First-principles data

pristine NiAl(110), surface Al atom (bonded to 6 Ni and 3 Al, and to S of the adsorbate; 0.1 Å above the adsorbate-free surface's top heavy atom) beside intact adsorbed COS, areal coverage of 1.08 per square nanometer by r²SCAN ΔSCF on r²SCAN+rVV10 geometries (remark: its lab check passed, but had no case like this; its calibration, in a metal, may not carry over; at best metastable, as a reacted form is lower) => core-level Al 2p3/2 binding energy (from the Fermi level, calibrated to one measured line) 72.68 eV
hydroxylated wurtzite ZnO(0001) surface with 5.6 OH per nm² in bridge sites, C atom (in C2H6Al; bonded to 3 H and Al; C-Al 1.96 Å) of reacted AlMe2Cl (split into C2H6Al (on O) and Cl (on Zn)), areal coverage of 0.92 per square nanometer by r²SCAN+rVV10 (remark: the slab has an unscreened polarization field; other products may be lower) => shortest bond length C-H 1.09 Å, longest bond length C-H 1.10 Å, height above the adsorbate-free surface's top heavy atom 3.4 Å
copper dialuminide (CuAl₂) (I4/mcm, #140), N in an interstitial position, ground-state site, N–Al coordination number 4, nitrogen uptake from NH₃ with H₂ evolution by PBEsol on rescaled r²SCAN geometries (remark: not checked against measurements) => solution energy (without zero-point energy) -0.06 eV, solution energy (with zero-point energy from r2SCAN) -0.46 eV
aqueous Si–N bond cleavage in Si(NHSiH₃)F₂-NHSiH₃ (Si3N4 cluster model) by H2O with the assistance of H₃PO₄, associative pathway, 3 additional explicit waters, etchant concentration 1 mol/L by r²SCAN-D4/SMD//B3LYP-D4 (remark: this method missed its lab check) => Gibbs energy of the seventh transition state relative to the separated reactants (H transfer, 25 °C) 13.6 kJ/mol, Gibbs energy of the seventh intermediate relative to the separated reactants (adduct, 25 °C) -4.4 kJ/mol, Gibbs energy of the eighth transition state relative to the separated reactants (Si-N breaks, 25 °C) 20.3 kJ/mol, Gibbs energy of the product complex relative to the separated reactants (25 °C) -43.3 kJ/mol